Computed values

DFT-PBEsol predicts that Nb2GeO6 (Cc) has a K0 of 103 GPa.
DFT-HSE06 gives NaSr2O6At (Fm-3m, cubic) a K0 of 85 GPa.
DFT-PBEsol predicts that Zn2Hg2S3Se (Pm) has a K0 of 65 GPa.
PET-OMat-S (machine-learned potential) gives La2CrFeB8 (Amm2, orthorhombic) a K0 of 176 GPa.
DFT-HSE06 predicts that Ca2MgAg4Al3 (P-4m2, tetragonal) has a K0 of 57 GPa.
DFT-PBEsol predicts that Ta5Mo (Cmmm, orthorhombic) has a K0 of 218 GPa.
PET-OMat-S (machine-learned potential) gives Sn3Ge3Si5C (Cm, monoclinic) a K0 of 67 GPa.
PET-OMAD-S (machine-learned potential) predicts that Zn4C4PN7 (P1, triclinic) has a K0 of 66 GPa.